Simulation summary

1. Al3CuIr2Ru2(10-10) [R-3m], 3.6-Å-thick slab: GGA-PBEsol vacuum work function 4.41 eV